We ran PBEsol on rhombohedral Hg2Cd3SeTe4 (space group R3m) and found that its volume is 33.1 Å³/atom.
When hexagonal ordered Ba0.875Sr0.125O (space group P-6m2) is calculated with PBEsol, the electron effective mass is 0.56 m_0.
We ran r²SCAN on orthorhombic Sr2Au intermetallic (space group Pnnm) (biaxially strained by +2.4% in the (010) plane, cell otherwise fixed) and found that its frequency of the lowest Γ-point optical mode (negative values denote imaginary frequencies) is 23.40 cm^-1.
We ran HISS on trigonal zirconium hafnium aluminum carbide ZrHf3Al2C2 (space group P3m1) and found that its electronic DOS in a window of about ±0.2 eV centered on the Fermi energy is 0.233 states/eV per atom.
We ran PET-MAD-S 1.6 (machine-learned potential) on LaPdSi (space group P-6m2) (+1.2% uniaxial strain along [1-100]) and found that its frequency of the lowest Γ-point optical mode (negative values denote imaginary frequencies) is 99.29 cm^-1.
When monoclinic Pt3Se4TeS (space group Cm) is calculated with LDA, the computed band gap Eg is 0.00 eV.
We ran MACE-MPA-0 (machine-learned potential) on cubic strontium calcium gold antimonide SrCaAuSb (space group F-43m) and found that its isotropic shear modulus μ (Hill approximation) is 18.77 GPa, its Young's modulus (Voigt–Reuss–Hill average) is 48.34 GPa, its stiffness matrix element C11 is 76.19 GPa, its stiffness matrix element C12 is 18.82 GPa, its stiffness matrix element C44 is 14.04 GPa and its ν (Hill average) is 0.288.
We ran PBEsol on orthorhombic ZrGeO4 (zirconium orthogermanate) (space group Cmmm) and found that its electron effective mass is 0.36 m_0.
When Ru2AgCu5 (space group P4/mmm) is calculated with HISS+SOC, the electronic DOS in a window of about ±0.2 eV centered on the Fermi energy is 0.268 states/eV per atom.
We ran PBEsol on trigonal barium magnesium nitride BaMg2N2 (space group P-3m1) and found that its volume is 15.5 Å³/atom.
When orthorhombic Ni2Sr2Si5Ge (space group Amm2) (pressure: 2 GPa) is calculated with HSE06, the computed band gap Eg is 0.00 eV.
We ran GFN1-xTB (tight binding) on monoclinic ordered Ge0.25Sn0.125Si0.625 (space group Cm) and found that its highest zone-center phonon frequency of the computed cell is 469.6 cm^-1 and its E_mix (ref. GeSi3 and GeSn3, both Cmme) is 14.54 meV per atom.
We ran rVV10 on trigonal HfSeTe (space group P3m1) (biaxially strained by +3% in the (0001) plane, cell otherwise fixed) (remark: without LO-TO splitting) and found that its highest optical phonon frequency at Γ is 178 cm^-1.
When tetragonal ordered Cd0.5Mg0.5O (space group P4/mmm) is calculated with LDA, the volume is 11.1 Å³/atom.
When monoclinic PbSi4GeC4 (space group Cm) is calculated with HSE06, the computed band gap Eg is 0.00 eV.
When trigonal titanium aluminum oxide Ti6Al2O (space group P-3m1) is calculated with r²SCAN, the frequency of the lowest Γ-point optical mode (negative values denote imaginary frequencies) is 98.34 cm^-1.
We ran PBEsol on MgMnNi2C (space group P4/mmm) (remark: not the ground state; without LO-TO splitting) and found that its highest optical phonon frequency at Γ is 634 cm^-1.
We ran r²SCAN+SOC on orthorhombic AuK2Br3Cl (space group Amm2) (remark: doubtful: a missing or small moment may come from starting with too little spin, or none) and found that its electronic DOS in a window of about ±0.4 eV centered on the Fermi energy is 0.317 states/eV per atom.
We ran PBEsol on trigonal Al2InAsP2 (space group P3m1) and found that its electron effective mass is 0.34 m_0.
We ran HSE06 on tetragonal AcAgPH (space group P4/nmm) and found that its ρ_calc is 8.047 g/cm³, its avg. NN distance rNN is 2.644 angstrom, its lattice parameter a is 4.199 angstrom, its c is 8.587 angstrom and its mean bond length between the Ag site and its 4 nearest neighbours is 2.709 angstrom.
We ran r²SCAN on rhombohedral NbAgCo3Ni intermetallic (space group R3m) (+0.75% (0001) biaxial strain) and found that its frequency of the lowest Γ-point optical mode (negative values denote imaginary frequencies) is 119.5 cm^-1.
We ran PBEsol on tetragonal ordered Ta0.2Nb0.8 (space group I4/mmm) (at the lattice parameters of TaMo4) and found that its product of resistivity and electron mean free path along the c direction is 4.309 10⁻¹⁶ Ω m².
We ran HSE12s on orthorhombic Zr2TaRu6Al3 intermetallic (space group Cmmm) (at the lattice parameters of Zr2TaRu6In3) and found that its computed band gap Eg is 0.00 eV.
When GeSi5 (space group I-4m2) (-0.8% uniaxial strain along [001]) is calculated with GFN1-xTB (tight binding), the volume is 22.3 Å³/atom.